First-principles data

Within hybrid DFT (HSE06), chlorine substituting for carbon next to titanium substituting for silicon in 4H-SiC (P63mc) (lowest-energy structure taken separately for each charge) (remark: not checked against measurements) is found to have a ΔEf (q = +2, EF = E_VBM) at a hydrostatic volume change ΔV/V0 = -1.5% of 332 meV, a ΔEf (q = +2, EF = E_VBM) at a hydrostatic volume change ΔV/V0 = +1.5% of -327 meV, a formation energy at -2% (001) biaxial strain relative to the unstrained crystal, charge state +2, Fermi level at the valence band maximum of 1230 meV, a formation energy at +2% (001) biaxial strain relative to the unstrained crystal, charge state +2, Fermi level at the valence band maximum of -876 meV, a formation enthalpy change of the defect in charge state +2 with uniaxial loading along [100] to -1% strain, preferred orientation, Fermi energy at the valence-band edge of 328 meV and a formation enthalpy change of the defect in charge state +2 with uniaxial loading along [100] to +1% strain, preferred orientation, Fermi energy at the valence-band edge of -155 meV. Magnesium substituting for indium next to nitrogen substituting for oxygen in bixbyite In2O3 (lowest-energy structure taken separately for each charge) was studied in hybrid DFT (HSE06) (remark: the supercell may bias an open shell's anisotropy; not checked against measurements), where its ΔEf (q = +2, EF = E_VBM) at a hydrostatic volume change ΔV/V0 = -1.5% equals 71 meV, its ΔEf (q = +2, EF = E_VBM) at a hydrostatic volume change ΔV/V0 = +1.5% equals -79 meV, its change in defect formation energy at -2% biaxial strain in the (001) plane, most favorable orientation, charge state +2, Fermi level at the VBM equals 27 meV, its change in defect formation energy at +2% biaxial strain in the (001) plane, most favorable orientation, charge state +2, Fermi level at the VBM equals -130 meV, its formation enthalpy change of the defect in charge state +2 with uniaxial loading along [110] to -1% strain, preferred orientation, Fermi energy at the valence-band edge equals -15 meV and its formation enthalpy change of the defect in charge state +2 with uniaxial loading along [110] to +1% strain, preferred orientation, Fermi energy at the valence-band edge equals -29 meV. Calcium substituting for hafnium next to tungsten substituting for hafnium in monoclinic HfO2 (P21/c) (lowest-energy structure taken separately for each charge) was studied in hybrid DFT (HSE06) (remark: not checked against measurements), where its hydrostatic strain-induced shift in formation energy for charge state q = 0 at ΔV/V = -1.5% equals 26 meV, its hydrostatic strain-induced shift in formation energy for charge state q = 0 at ΔV/V = +1.5% equals -45 meV, its change in defect formation energy at -2% biaxial strain in the (001) plane for charge state 0 equals 57 meV, its change in defect formation energy at +2% biaxial strain in the (001) plane for charge state 0 equals -165 meV, its strain-induced shift in formation energy for charge state q = 0, uniaxial stress along [100], ε = -1% equals 26 meV and its strain-induced shift in formation energy for charge state q = 0, uniaxial stress along [100], ε = +1% equals -33 meV. La on Hf's site next to W on Hf's site in HfZrO4 (Pc) (an ordered alloy, in its lowest form at each charge) was studied in hybrid DFT (HSE06) (remark: not checked against measurements), where its ΔEf (q = +1, EF = E_VBM) at a hydrostatic volume change ΔV/V0 = -1.5% equals 189 meV, its formation energy at -2% (001) biaxial strain relative to the unstrained crystal, charge state +1, Fermi level at the valence band maximum equals 362 meV, its strain-induced shift in formation energy for charge state q = +1 with EF at the valence band maximum, uniaxial stress along [100], ε = -1% equals 84 meV and its strain-induced shift in formation energy for charge state q = +1 with EF at the valence band maximum, uniaxial stress along [100], ε = +1% equals -100 meV.